[HSE06 hybrid DFT] an O vacancy with added H near the interface of amorphous Al2O3 on amorphous InGa3Zn2O8, 2.6 Å into the amorphous InGa3Zn2O8 from interface 1 (remark: one site in one model; a metastable level; the passivant doesn't stay bonded at the defect; this method missed its lab check): (+2/+1) charge transition level above the a-InGa3Zn2O8 VBM = 1.75 eV
[HSE06 hybrid DFT] an O vacancy with added 2 H near the interface of amorphous HfO2 on amorphous InGa3Zn2O8, 1.0 Å into the amorphous HfO2 from interface 1 (remark: one site in one model; a metastable level; the passivant doesn't stay bonded at the defect; this method missed its lab check): (+3/+2) charge transition level above the a-InGa3Zn2O8 VBM = 0.85 eV